Simulation summary

- amorphous gallium zinc oxide with an atomic Ga:Zn ratio of 2:1, O atom (bonded to 2 Ga and 1 Zn at 1.83 to 1.95 Å), quenched sample no. 4, free of defects: HSE06 on r²SCAN geometries (remark: such values missed their lab check; a learned potential made the glass) C_Q(¹⁷O) 6.29 MHz
- amorphous InGaZnO4, O atom (bonded to 3 In and 1 Zn; 3.35 Å from the defect) at an O vacancy (charge +2; the missing O was bonded to 2 In and 2 Ga; nearest metals In at 2.2 Å, Ga at 2.3 Å, Ga at 2.4 Å, In at 2.7 Å and Ga at 3.3 Å): HSE06 on r²SCAN geometries (remark: such values missed their lab check; a learned potential made the glass) C_Q(¹⁷O) -1.46 MHz
- amorphous gallium zinc oxide with an atomic Ga:Zn ratio of 1:5, O atom (bonded to 3 Zn; 2.73 Å from the defect) at an O vacancy with one H 2.6 Å away (charge -1; as H on metal; the missing O was bonded to 1 Ga and 2 Zn; the metals nearest to the vacant site are Zn at 1.4 Å, Zn at 1.5 Å, Zn at 1.8 Å, Ga at 2.5 Å and Zn at 2.9 Å): r²SCAN (remark: such values missed their lab check; a learned potential made the glass; it may ionize in a larger cell; metals trap two of the electrons, and in HSE06 such forms are almost never as stable as charge +1) C_Q(¹⁷O) 5.57 MHz, quadrupole asymmetry parameter η 0.44
- amorphous In-Ga-Zn-O (In:Ga:Zn = 3:1:1), O atom (bonded to 1 In, 1 Ga and 1 Zn at 1.89 to 2.09 Å), quenched sample no. 6, free of defects: r²SCAN (remark: such values missed their lab check; a learned potential made the glass) C_Q(¹⁷O) 4.81 MHz, quadrupole asymmetry parameter η 0.46
- amorphous In-Ga-Zn oxide (In:Ga:Zn = 3:2:1), O atom (bonded to 2 In, 1 Ga and 1 Zn; to 3 In and 1 Zn without the defect; 3.40 Å from the defect) at an O vacancy holding two H (charge +2; as one H on metal and a hydroxyl; the missing O was bonded to 3 In and 1 Ga; nearest metals In at 2.1 Å, In at 2.2 Å, Ga at 2.4 Å, In at 2.4 Å and Ga at 3.7 Å): LAK on r²SCAN geometries (remark: such values missed their lab check; a learned potential made the glass) C_Q(¹⁷O) 1.74 MHz
- amorphous indium gallium oxide with an atomic In:Ga ratio of 1:2, O atom (bonded to 1 In and 2 Ga; 2.41 Å from the defect) at an O vacancy with two H 3.5 and 4.1 Å away (charge 0; as two H on metals; the missing O was bonded to 1 In and 2 Ga; the metals nearest to the vacant site are Ga at 2.0 Å, In at 2.0 Å, Ga at 2.3 Å, In at 3.0 Å and In at 3.5 Å): LAK on r²SCAN geometries (remark: such values missed their lab check; a learned potential made the glass) C_Q(¹⁷O) 5.93 MHz
- amorphous In-Ga-Zn-O (In:Ga:Zn = 5:1:6), O atom (bonded to 2 In, 1 Ga and 1 Zn; 3.08 Å from the defect) at an O vacancy holding one H (charge +1; as H on metal; the missing O was bonded to 2 In and 1 Ga; nearest metals Ga at 1.8 Å, In at 2.5 Å, In at 2.5 Å, Zn at 3.2 Å and In at 3.6 Å): r²SCAN (remark: such values missed their lab check; a learned potential made the glass) C_Q(¹⁷O) 3.42 MHz, quadrupole asymmetry parameter η 0.43
- amorphous In-Ga-Zn-O (In:Ga:Zn = 1:2:1), O atom (bonded to 1 In and 2 Ga; 3.25 Å from the defect) at an O vacancy (charge 0; the missing O was bonded to 1 In, 1 Ga and 1 Zn; nearest metals Ga at 1.6 Å, Zn at 1.8 Å, In at 2.5 Å, Zn at 3.2 Å and Ga at 3.3 Å): LAK on r²SCAN geometries (remark: such values missed their lab check; a learned potential made the glass) C_Q(¹⁷O) 5.75 MHz
- amorphous indium zinc oxide with an atomic In:Zn ratio of 1:5, O atom (bonded to 4 Zn; 1.89 Å from the defect) at an O vacancy (charge +2; the missing O was bonded to 4 Zn; nearest metals Zn at 1.7 Å, Zn at 2.4 Å, Zn at 2.7 Å, Zn at 2.9 Å and In at 3.1 Å): LAK on r²SCAN geometries (remark: such values missed their lab check; a learned potential made the glass; includes a lasting rearrangement of the glass) C_Q(¹⁷O) 2.87 MHz
- amorphous In-Ga-Zn-O (In:Ga:Zn = 2:3:1), O atom (bonded to 1 In and 2 Ga; 3.89 Å from the defect) at an O vacancy (charge +2; the missing O was bonded to 1 In and 2 Ga; nearest metals Ga at 2.3 Å, Ga at 2.4 Å, In at 2.6 Å, Zn at 2.8 Å and Ga at 3.1 Å): r²SCAN (remark: such values missed their lab check; a learned potential made the glass; includes a lasting rearrangement of the glass) C_Q(¹⁷O) 4.53 MHz, quadrupole asymmetry parameter η 0.13
- amorphous indium gallium oxide with an atomic In:Ga ratio of 3:1, O atom (bonded to 4 In; 3.38 Å from the defect) at interstitial H (charge +1; as a hydroxyl; nearest metals Ga at 2.5 Å, In at 2.5 Å, In at 2.6 Å, In at 2.6 Å and In at 3.1 Å): HSE06 on r²SCAN geometries (remark: such values missed their lab check; a learned potential made the glass) C_Q(¹⁷O) 2.68 MHz
- amorphous indium zinc oxide with an atomic In:Zn ratio of 2:1, O atom (bonded to 3 In and 1 Zn at 2.06 to 2.25 Å), quenched sample no. 8, free of defects: HSE06 on r²SCAN geometries (remark: such values missed their lab check; a learned potential made the glass) C_Q(¹⁷O) 1.82 MHz
- amorphous indium gallium oxide with an atomic In:Ga ratio of 1:5, O atom (bonded to 3 Ga; 3.24 Å from the defect) at interstitial H (charge +1; as a hydroxyl; nearest metals Ga at 2.4 Å, Ga at 2.6 Å, Ga at 2.7 Å, In at 2.8 Å and In at 2.9 Å): HSE06 on r²SCAN geometries (remark: such values missed their lab check; a learned potential made the glass) C_Q(¹⁷O) 4.51 MHz
- amorphous Ga-Zn oxide (Ga:Zn = 1:2), O atom (bonded to 1 Ga and 2 Zn; 3.05 Å from the defect) at an O vacancy holding one H (charge +1; as H on metal; the missing O was bonded to 1 Ga and 2 Zn; nearest metals Ga at 1.8 Å, Zn at 1.9 Å, Zn at 2.6 Å, Zn at 3.4 Å and Ga at 3.4 Å): HSE06 on r²SCAN geometries (remark: such values missed their lab check; a learned potential made the glass) C_Q(¹⁷O) -4.29 MHz
- amorphous In-Ga-Zn-O (In:Ga:Zn = 2:1:1), O atom (bonded to 2 In and 1 Ga; 2.84 Å from the defect) at an O vacancy (charge 0; the missing O was bonded to 3 In and 1 Zn; nearest metals Zn at 1.5 Å, In at 2.1 Å, In at 2.1 Å, In at 2.6 Å and In at 3.5 Å): HSE06 on r²SCAN geometries (remark: such values missed their lab check; a learned potential made the glass; it may ionize in a larger cell) C_Q(¹⁷O) 4.96 MHz
- amorphous indium zinc oxide with an atomic In:Zn ratio of 1:2, O atom (bonded to 3 In and 1 Zn; 2.78 Å from the defect) at an O vacancy (charge +2; the missing O was bonded to 5 Zn; nearest metals Zn at 2.0 Å, Zn at 2.1 Å, Zn at 2.1 Å, Zn at 2.5 Å and Zn at 2.5 Å): r²SCAN (remark: such values missed their lab check; a learned potential made the glass; includes a lasting rearrangement of the glass; the sign means little, as η is near 1) C_Q(¹⁷O) 2.28 MHz, quadrupole asymmetry parameter η 0.93
- amorphous Ga-Zn oxide (Ga:Zn = 5:1), O atom (bonded to 3 Ga; 3.73 Å from the defect) at interstitial H (charge +1; as a hydroxyl; nearest metals Ga at 2.3 Å, Ga at 2.8 Å, Ga at 2.9 Å, Zn at 2.9 Å and Ga at 3.1 Å): HSE06 on r²SCAN geometries (remark: such values missed their lab check; a learned potential made the glass) C_Q(¹⁷O) 5.06 MHz
- amorphous In-Ga-Zn-O (In:Ga:Zn = 1:4:1), O atom (bonded to 3 Ga; 2.62 Å from the defect) at an O vacancy holding one H (charge -1; as H on metal; the missing O was bonded to 1 In, 2 Ga and 1 Zn; nearest metals Ga at 1.7 Å, Zn at 2.1 Å, In at 2.3 Å, Ga at 2.6 Å and Ga at 3.4 Å): LAK on r²SCAN geometries (remark: such values missed their lab check; a learned potential made the glass; metals trap two of the electrons, and in HSE06 such forms are almost never as stable as charge +1; includes a lasting rearrangement of the glass) C_Q(¹⁷O) 4.42 MHz
- amorphous indium gallium oxide with an atomic In:Ga ratio of 2:1, O atom (bonded to 2 In and 1 Ga; 2.71 Å from the defect) at an O vacancy (charge 0; the missing O was bonded to 4 In; nearest metals In at 1.7 Å, In at 1.9 Å, In at 2.3 Å, In at 2.4 Å and Ga at 3.5 Å): r²SCAN (remark: such values missed their lab check; a learned potential made the glass; it may ionize in a larger cell) C_Q(¹⁷O) 5.22 MHz, quadrupole asymmetry parameter η 0.49
- amorphous gallium zinc oxide with an atomic Ga:Zn ratio of 1:1, O atom (bonded to 2 Ga and 1 Zn; 2.91 Å from the defect) at an O vacancy holding two H (charge 0; as two H on metals; the missing O was bonded to 1 Ga and 2 Zn; nearest metals Ga at 1.8 Å, Zn at 2.0 Å, Zn at 2.1 Å, Zn at 2.8 Å and Zn at 3.7 Å): r²SCAN (remark: such values missed their lab check; a learned potential made the glass) C_Q(¹⁷O) 4.74 MHz, quadrupole asymmetry parameter η 0.43
- amorphous In-Ga-Zn oxide (In:Ga:Zn = 1:3:6), O atom (bonded to 1 In, 1 Ga and 1 Zn; 3.15 Å from the defect) at interstitial H (charge -1; as H on metal; nearest metals Zn at 1.7 Å, Ga at 1.9 Å, Ga at 2.8 Å, In at 2.8 Å and Zn at 2.9 Å): HSE06 on r²SCAN geometries (remark: such values missed their lab check; a learned potential made the glass; usually not the lowest form at this charge) C_Q(¹⁷O) 5.49 MHz
- amorphous In-Ga-Zn-O (In:Ga:Zn = 5:1:3), O atom (bonded to 1 In, 1 Ga and 2 Zn at 1.93 to 2.23 Å), quenched sample no. 5, free of defects: r²SCAN (remark: such values missed their lab check; a learned potential made the glass) C_Q(¹⁷O) -3.09 MHz, quadrupole asymmetry parameter η 0.48
- amorphous In-Ga-Zn-O (In:Ga:Zn = 1:1:2), O atom (bonded to 2 In and 1 Ga; 3.90 Å from the defect) at an O vacancy holding one H (charge +1; as H on metal; the missing O was bonded to 1 Ga and 2 Zn; nearest metals Ga at 1.9 Å, Zn at 1.9 Å, Zn at 2.5 Å, Ga at 3.3 Å and Zn at 3.4 Å): LAK on r²SCAN geometries (remark: such values missed their lab check; a learned potential made the glass) C_Q(¹⁷O) 4.68 MHz
- amorphous In2O3 (a-In2O3), O atom (bonded to 3 In; 3.65 Å from the defect) at an O vacancy (charge +2; the missing O was bonded to 4 In; nearest metals In at 2.3 Å, In at 2.5 Å, In at 2.5 Å, In at 2.7 Å and In at 3.7 Å): r²SCAN (remark: such values missed their lab check; a learned potential made the glass) C_Q(¹⁷O) 4.93 MHz, quadrupole asymmetry parameter η 0.33
- amorphous In-Ga-Zn-O (In:Ga:Zn = 4:1:1), O atom (bonded to 3 In and 1 Ga; 3.97 Å from the defect) at an O vacancy (charge +2; the missing O was bonded to 4 In; nearest metals In at 2.0 Å, In at 2.3 Å, In at 2.5 Å, In at 2.6 Å and In at 3.1 Å): LAK on r²SCAN geometries (remark: such values missed their lab check; a learned potential made the glass; includes a lasting rearrangement of the glass) C_Q(¹⁷O) 3.82 MHz
- amorphous In-Ga-Zn-O (In:Ga:Zn = 2:1:3), O atom (bonded to 2 In and 1 Zn; 3.98 Å from the defect) at an O vacancy holding one H (charge +1; as H on metal; the missing O was bonded to 2 In and 2 Zn; nearest metals Zn at 2.0 Å, In at 2.1 Å, In at 2.4 Å, Zn at 2.5 Å and Zn at 3.5 Å): r²SCAN (remark: such values missed their lab check; a learned potential made the glass) C_Q(¹⁷O) 4.18 MHz, quadrupole asymmetry parameter η 0.56
- amorphous In-Ga oxide (In:Ga = 1:1), O atom (bonded to 2 In and 1 Ga; 3.80 Å from the defect) at an O vacancy (charge 0; the missing O was bonded to 2 In and 2 Ga; nearest metals Ga at 1.3 Å, In at 1.9 Å, In at 2.2 Å, Ga at 2.6 Å and Ga at 3.6 Å): LAK on r²SCAN geometries (remark: such values missed their lab check; a learned potential made the glass) C_Q(¹⁷O) 3.13 MHz
- amorphous indium zinc oxide with an atomic In:Zn ratio of 5:1, O atom (bonded to 2 In and 2 Zn at 1.97 to 2.18 Å), quenched sample no. 5, free of defects: HSE06 on r²SCAN geometries (remark: such values missed their lab check; a learned potential made the glass; the sign means little, as η is near 1) C_Q(¹⁷O) -1.53 MHz
- amorphous In-Ga-Zn-O (In:Ga:Zn = 10:1:1), O atom (bonded to 4 In; 1.64 Å from the defect) at an O vacancy (charge +2; the missing O was bonded to 4 In; nearest metals In at 2.0 Å, In at 2.2 Å, In at 2.3 Å, In at 2.3 Å and Ga at 3.4 Å): r²SCAN (remark: such values missed their lab check; a learned potential made the glass) C_Q(¹⁷O) -2.64 MHz, quadrupole asymmetry parameter η 0.30
- amorphous In-Ga-Zn-O (In:Ga:Zn = 2:1:2), O atom (bonded to 1 In, 2 Ga and 1 Zn; 2.65 Å from the defect) at an O vacancy holding one H (charge +1; as H on metal; the missing O was bonded to 2 In and 1 Zn; nearest metals In at 2.1 Å, Zn at 2.5 Å, Zn at 2.6 Å, In at 2.7 Å and Zn at 3.2 Å): r²SCAN (remark: such values missed their lab check; a learned potential made the glass) C_Q(¹⁷O) 2.08 MHz, quadrupole asymmetry parameter η 0.49
- amorphous indium zinc oxide with an atomic In:Zn ratio of 1:3, O atom (bonded to 1 In and 3 Zn; 3.49 Å from the defect) at an O vacancy (charge +2; the missing O was bonded to 1 In and 3 Zn; nearest metals Zn at 2.4 Å, In at 2.4 Å, Zn at 2.5 Å, Zn at 2.7 Å and Zn at 2.9 Å): LAK on r²SCAN geometries (remark: such values missed their lab check; a learned potential made the glass) C_Q(¹⁷O) 4.05 MHz